Computed values

* Nb4TaS4 in I4/m: r²SCAN net magnetic moment μ 0.00 μB per atom
* SnCd30Se21S11 in Cm: r2SCAN+rVV10 net magnetic moment μ 0.00 μB per atom
* HfGe2F8 in P-1: r2SCAN+rVV10 net magnetic moment μ 0.00 μB per atom
* GaIr in P2_13: r²SCAN net magnetic moment μ 0.00 μB per atom
* BSe in R3m: rev-vdW-DF2 net magnetic moment μ 0.00 μB per atom
* PtGe3O8 in C2/m: r²SCAN net magnetic moment μ 0.00 μB per atom
* PtNi3N in Pm-3m: r²SCAN (remark: the magnetic order is undecided) net magnetic moment μ 0.31 μB per atom
* HfSr6O8 in Fm-3m: r²SCAN net magnetic moment μ 0.00 μB per atom
* Ta7S12 in C2/m: r2SCAN+rVV10 (remark: the magnetic order is undecided) net magnetic moment μ 0.00 μB per atom
* Be2Hf in P6/mmm: r2SCAN+rVV10 net magnetic moment μ 0.00 μB per atom
* PbZrO3 (lead zirconate) in R-3: r²SCAN net magnetic moment μ 0.00 μB per atom
* PtBi2 (platinum dibismuthide) in P31m: r2SCAN+rVV10 net magnetic moment μ 0.00 μB per atom
* Y6N5 in C2/m: r²SCAN net magnetic moment μ 0.00 μB per atom
* Nb2TaBa2RbO10 in Cmcm: r²SCAN net magnetic moment μ 0.00 μB per atom
* GaNiCa in P6_3/mmc: r²SCAN net magnetic moment μ 0.00 μB per atom
* InCd2AgS4 in Cm: r2SCAN+rVV10 net magnetic moment μ 0.00 μB per atom
* SrCa2P2 in P-3m1: LAK net magnetic moment μ 0.00 μB per atom
* YKSiS4 in P2_1: r2SCAN+rVV10 net magnetic moment μ 0.00 μB per atom
* Cu2Ce15O32 in I4/mmm: r2SCAN+U (remark: the magnetic order is undecided) net magnetic moment μ 0.00 μB per atom
* CuBi2YO4Cl2 in I-4m2: HSE06 net magnetic moment μ 0.00 μB per atom
* SnCaS2 in P2_1/m: HSE06+D3 net magnetic moment μ 0.00 μB per atom
* Ag3Cu7Mg2 in R-3m: r²SCAN net magnetic moment μ 0.00 μB per atom
* Nb5Na6SbF36 in P1: optB86b-vdW net magnetic moment μ 0.00 μB per atom
* Rh4CsGeSiAs in Pmmm: r²SCAN net magnetic moment μ 0.00 μB per atom